DFT results

Task: estimate the MS2 result for Cs$_{2}$MgSi in Cmcm.
Answer: computed smallest direct gap 0.563 eV

Q: What does r²SCAN give for TiAlO3 in R-3 (+1.5% biaxial strain in the (0001) plane)?
A: The density of states within about 0.2 eV of the Fermi level is 0.406 states/eV per atom, the spin polarisation near the Fermi level is 100 %, the largest spin moment on one atom is 0.861 μB, the energy relative to the unstrained cell is 5.728 meV/atom and the mean in-plane stress, positive in tension is 6.548 GPa.

Q: What does PET-OMAD-S (machine-learned potential) give for Ti4VGe3 in I4/mcm?
A: The volume is 15 Å³ per atom.

Task: estimate the r2SCAN+D3(BJ)-ATM result for C$_{6}$H$_{11}$NSe$_{5}$ in P1 (at 6 gigapascals).
Answer: volume 10 Å³ per atom

Task: estimate the PBEsol result for Ce$_{3}$ZnN in P4/mmm (keeping the La$_{3}$ZnN lattice).
Answer: density of states within about 0.2 eV of the Fermi level 3.290 states/eV per atom, spin polarisation near the Fermi level 28.05 %, shear modulus (Hill average) 25.08 GPa, Young's modulus (Hill average) 59.90 GPa, elastic constant C11 68.61 GPa and elastic constant C12 12.04 GPa

Q: What does HSE06 give for Pd$_{5}$Cu$_{3}$ in P4/mmm (+0.75% shear deformation between [100] and [001])?
A: The computed band gap is 0.0 eV.

Task: estimate the PET-OMat-S (machine-learned potential) result for InGaPAs in Cm.
Answer: formation energy -0.3 eV per atom

Q: What does PBEsol+SOC give for La4NiPdN4 in Cmmm?
A: The density of states within about 0.2 eV of the Fermi level is 0.217 states/eV per atom.